Computed values

A Ga atom (bonded to 4 O; 2.06 Å from the defect) at an O vacancy holding one H (charge +1; as H on metal; the missing O was bonded to 2 Ga and 1 Zn; nearest metals Ga at 1.8 Å, Ga at 2.1 Å, Zn at 2.7 Å, In at 3.6 Å and In at 3.9 Å) in amorphous InGaZnO₄ with a low mass density of 5.24 g cm⁻³ was studied in HSE06 on r2SCAN geometries (remark: such values missed their lab check; a learned potential made the glass), where its ⁷¹Ga quadrupole coupling constant (C_Q) equals 50.0 MHz.